First-principles data

[rev-vdW-DF2] surface step CH3C(C)CHC(CH)CH3* + O* → CH3C(C)CHC(C)CH3* + OH* on the (0001) face of ruthenium: breaking C-H bond distance at the TS = 1.47 Å, length of the forming H-O bond in the transition state = 1.29 Å, rigid-slab imaginary frequency at the first-order saddle point, given as a positive number = 1583 cm^-1, Q_ads^TS (Bader, net) = -1.57 e, ΔE_ZPE‡ for the forward reaction = -0.13 eV